First-principles data

InBSb2 (R3m)
functional: optB88-vdW
remark: doubtful
mean Fermi velocity ⟨v$_{F}$⟩: 4.529 10⁵ m/s

SnBiInTe$_{4}$, two-dimensional structure
functional: GGA-PBE
calculated smallest direct gap: 0.669 eV

CoCu (#166), +0.75% uniaxial strain parallel to [11-20]
functional: MS2
net magnetic moment μ: 0.88 μB/atom

HfNbV$_{2}$O$_{8}$ (#3)
functional: GGA-PBE
average distance from the Nb site to its 6 nearest neighbors: 2.000 angstrom